optB86b-vdW run on multilayer WS2 with 6 layers ordered AbA, BcB, CaC, AbA, BcB, CaC from the bottom up, atomic planes listed from the bottom, A/B/C for anions and a/b/c for cations (remark: not checked against measurements) finished: fixed lattice constant (a = a_monolayer) = 3.168 Å, interlayer binding energy per unit area per interface = 25.14 meV/Å², potential step (top vacuum minus bottom vacuum) = -288.1 mV, out-of-plane polarization P_2D (positive upward) = -2.551 pC/m
r²SCAN run on cubic Cu (space group Fm-3m, #225), Si_Cu at the unstable stacking fault along the 1/2[1-10] slip path on (110) (remark: not checked against measurements) finished: segregation energy at the site closest to the fault plane (negative = bound) = -0.215 eV